{"compound": "hexagonal BaAgBi", "space_group": "No. 187", "method": "HSE06 hybrid DFT", "calculated bandgap [eV]": 0.00}